Computed values

AuAl2 (gold dialuminide) (Fm-3m, #225), Cl interstitial, one host Au atom pushed out of its lattice position; r2SCAN; off-site displacement of Cl relative to the nearest Au site of the defect-free lattice 0.84 Å